{"formula": "C4 Nb1 Re1 Zr2", "sg": "P63/mmc", "xc": "r²SCAN", "computed electronic band gap [eV]": 0.00}